PtSe2, sheet | r2SCAN meta-GGA | conduction band minimum below the vacuum level: 4.4 eV
GeBi₂Te₄, free-standing 2D crystal | DFT (PBEsol) | conduction band minimum below the vacuum level: 4.2 eV
InGaSSe, free-standing 2D crystal, uniaxial strain ε_xx = +2%, x ∥ shortest lattice vector | PBEsol+D3(BJ) (remark: doubtful) | conduction band minimum below the vacuum level: 4.4 eV
AsSbSTe₂, free-standing 2D crystal, biaxial strain ε_∥ = +1.6% | HSE06+D3(BJ) (remark: doubtful) | conduction band minimum below the vacuum level: 4.9 eV
Sn₂S₃Se, free-standing 2D crystal | DFT (PBEsol) (remark: doubtful) | conduction band minimum below the vacuum level: 5.2 eV
aluminum monoselenide (AlSe), free-standing 2D crystal, uniaxial strain ε_xx = +0.75%, x ∥ shortest lattice vector | PBEsol+D3(BJ) | conduction band minimum below the vacuum level: 3.6 eV
HfZrSe₄, free-standing 2D crystal, uniaxial strain ε_xx = +1.5%, x ∥ shortest lattice vector | DFT-LDA | conduction band minimum below the vacuum level: 5.4 eV
Ge₂SSe, free-standing 2D crystal | DFT (PBE) | conduction band minimum below the vacuum level: 3.3 eV
WSeTe, free-standing 2D crystal, uniaxially strained in-plane by -1%, normal to a shortest lattice vector | DFT (PBEsol) | conduction band minimum below the vacuum level: 3.4 eV
germanium monoselenide (GeSe), free-standing 2D crystal, biaxial strain ε_∥ = +6% | DFT (PBEsol) | conduction band minimum below the vacuum level: 3.9 eV
HfZrS₄, free-standing 2D crystal, biaxial strain ε_∥ = -3% | PBE0@PBE | conduction band minimum below the vacuum level: 4.6 eV
MgSn₂O₃, free-standing 2D crystal, uniaxial strain ε_xx = +2%, x ∥ shortest lattice vector | r2SCAN meta-GGA | conduction band minimum below the vacuum level: 2.4 eV
SnPtS2Se2, sheet, +1.2% biaxial strain in its plane | DFT (PBE) (remark: doubtful) | conduction band minimum below the vacuum level: 5.0 eV
Bi₂Te₂S, free-standing 2D crystal, biaxial strain ε_∥ = +2% | PBE+D4 | conduction band minimum below the vacuum level: 4.7 eV
Zn2NBr, sheet, -2% biaxial strain in its plane | DFT-LDA (remark: doubtful) | conduction band minimum below the vacuum level: 2.9 eV
GeS2, sheet | LAK | conduction band minimum below the vacuum level: 4.0 eV